Calculated properties

Compound	Symmetry	System	lab value	Theory	Remark	Result
BaAg2InSe4	I-42m, tetragonal	-	-	PBEsol	-	bulk modulus 47 GPa
Ge4Si5C3	P3m1	neutral Ge-on-C antisite (site 2 of 3), 36-atom cell	-	HSE12s	-	DOS within ~0.4 eV of EF 0.114 states/eV per atom
Cu2SnS3	Fdd2	-	Cu2SnS3 (phase not stated): formation enthalpy = -263.79 kJ/mol, or -0.45567 eV/atom (298 K, from measured reaction enthalpy plus reference data)	PET-OMat-S (machine-learned potential)	-	formation energy per atom -0.34 eV/atom
arsenopyrite-type FeAsSe	-	(010) face, t_film = 5.8 Å	bulk FeAsSe (arsenopyrite type, P21/c): band gap = 0.6 eV (ceramic, thermal gap, from resistivity at 600-900 K, resistivity vs temperature)	HISS	-	calculated band gap Eg 0.87 eV
ordered K0.5Na0.5MgBi	P4mm, tetragonal	-	-	DSH	-	calculated widest DOS gap near the Fermi level EF 0.869 eV; calculated HOMO-LUMO gap 0.869 eV
Hf2Mn3Fe	R-3m	neutral Mn-on-Fe antisite, 24-atom cell	-	r²SCAN	doubtful	average outward movement of the atoms coordinating the defect site -0.001 Å; maximum change in position of a host atom 0.040 Å
Sr5CaO6	C2/m, monoclinic	substitutional yttrium impurity at the strontium site (site 2 of 3), dopant: Y, 20%	-	HSE06	-	calculated widest DOS gap near the Fermi level EF 4.615 eV; calculated HOMO-LUMO gap 0.000 eV
Ca4Mg	I4/m	(001) surface, 10.0 Å film	-	MEAM (force field)	-	γ_surf 0.55 J m-2
Au2InSn	-	(11-20) thin film, ~8 Å thick, indexed on the ordered crystal's axes, outermost In replaced by Ag	-	HSE03	-	calculated band gap Eg 0.00 eV
B2 HfRu	-	(110) face, t_film = 9.1 Å	-	PBEsol	-	DOS within ~0.2 eV of EF 0.617 states/eV per atom
MnFe3PtNi3	Imm2, orthorhombic	substitutional zinc impurity at the nickel site (site 2 of 3), dopant: Zn, 16.7%	-	PBEsol	-	DOS within ~0.4 eV of EF 1.007 states/eV per atom; spin polarization near EF -5.29 %; net μ_spin per cell 23.92 μ_B; maximum local spin moment 2.745 μ_B
K4Ta3BiO12	Im-3m, cubic	substitutional titanium impurity at the tantalum site, 1 out of 6	-	BEEF-vdW	-	energy of substitution 2.13 eV
DyAl	Pm-3m, cubic	(110) face, t_film = 10.1 Å	-	PBEsol	-	vacuum work function 3.17 eV
Pd2NiSn4	R-3m	-	-	MACE-MPA-0 (machine-learned potential)	-	formation energy per atom -0.35 eV/atom
HgZn2S3	Fdd2, orthorhombic	(010) face, t_film = 11.7 Å	-	HSE06	-	calculated smallest direct gap 2.548 eV
NaSr3TaO6	R-3c, rhombohedral	neutral tantalum-on-sodium antisite, 44 atoms/cell	-	vdW-DF2	-	net μ_spin per cell 2 μ_B; maximum local spin moment 1.136 μ_B